reaction Ni(acac)2(g) + 4/3 Al(CH3)3(g) → Ni(s) + 4/3 Al(acac)(CH3)2(g) + 2/3 CH3C(CH2)OH(g) + 7/6 C2H4(g) + 1/3 CO2(g), acac: acetylacetonate; ωB97M-V with measured sublimation enthalpies (remark: this method missed its lab check); ΔH_298K for the reaction -2.38 eV
trigonal Nb$_2$N (P$\bar{3}$1m, #162), added V atom, on a N site, having kicked out the N atom; r²SCAN; QTAIM atomic charge q(V) -0.25 e; local magnetic moment on V 0 μ_B; V$_{rel}$ 16.8 Å³; shortest vanadium-nitrogen distance 2.18 Å; shortest vanadium-niobium distance 2.39 Å
tetragonal ordered Mg$_{0.5}$Zn$_{0.5}$Se (P$\bar{4}$m2, #115), iron interstitial ($\mathrm{Fe_{i}}$), ordered alloy; r²SCAN+rVV10 with HSE06 band edges (remark: a lower state may be missing; such peaks were too low in GaN); PL peak position for radiative electron capture by the +2 charge state 1.36 eV
4H-SiC (P6$_3$mc, #186), phosphorus-carbon pair ($\mathrm{P_{Si}}$–$\mathrm{C_{Si}}$), 4H polytype, charge -1, C1 symmetry, atom: the defect's C, with 3 C as neighbours; r²SCAN (remark: further local modes may be missing); on-site IFC along the stiffest principal axis (rest of the lattice fixed) 25.3 eV/Å²; second-largest eigenvalue of the single-atom Hessian (all other atoms frozen) 24.2 eV/Å²; on-site IFC (softest axis, other atoms fixed) 9.95 eV/Å²